At the LAK on r2SCAN geometries level, an O atom (bonded to 1 In and 2 Ga; 3.47 Å from the defect) at interstitial H (charge -1; as a hydroxyl; nearest metals Zn at 2.5 Å, Zn at 2.5 Å, Zn at 2.5 Å, Ga at 3.2 Å and Ga at 3.2 Å) in non-crystalline In–Ga–Zn oxide with [In]:[Ga]:[Zn] = 1:2:1 (remark: such values missed their lab check; a learned potential made the glass; metals trap two of the electrons, and in HSE06 such forms are almost never as stable as charge +1; includes a lasting rearrangement of the glass) shows a quadrupole coupling C_Q of ¹⁷O of 5.48 MHz.

According to r2SCAN with semicore states, an O atom (bonded to 3 In and 1 Zn at 2.11 to 2.35 Å) in amorphous InGaZnO4 (defect-free quenched configuration #1) (remark: such values missed their lab check; a learned potential made the glass) has a quadrupole coupling C_Q of ¹⁷O of -1.77 MHz.

At the r2SCAN with semicore states level, an O atom (bonded to 2 In and 1 Zn at 1.93 to 2.17 Å) in non-crystalline In–Ga–Zn oxide with [In]:[Ga]:[Zn] = 1:1:2 (defect-free quenched configuration #2) (remark: such values missed their lab check; a learned potential made the glass) shows a quadrupole coupling C_Q of ¹⁷O of 6.29 MHz.

At the r2SCAN with semicore states level, an O atom (bonded to 4 In at 2.16 to 2.29 Å) in non-crystalline In–Ga–Zn oxide with [In]:[Ga]:[Zn] = 3:1:1 (defect-free quenched configuration #4) (remark: such values missed their lab check; a learned potential made the glass) shows a quadrupole coupling C_Q of ¹⁷O of 1.92 MHz.